Calculations on the reaction Ni(CH2CHCH2)(Cp)* → Ni(CH2CHCH2)* + (Cp)* on Ni/Si-terminated NiSi(111) precovered with 7.8 Ni per nm² (1.16 nm² cell) with rev-vdW-DF2 (remark: this method missed its lab check on clean surfaces' barriers; only an estimate, as no saddle converged) yield an Ea,app (from the gas-phase reactant) of -3.60 eV.